At the DFT-PBEsol level, Hf2GaAs3 (P-4m2) shows an elastic modulus C33 of 231.4 GPa, an elastic modulus C44 of 50.57 GPa, a direction-averaged Drude plasma frequency of 4.199 eV, a bare in-plane plasma frequency ωp,ab of 4.846 eV, a Drude plasma frequency for light polarized along c of 2.436 eV and a direction-averaged ρλ of 19.00 10⁻¹⁶ Ω m².